Simulation summary

We ran r2SCAN+rVV10 on Ag3Te2Cl2 [C2/m] and found that its DOS at the Fermi level is 0.31 per eV per atom.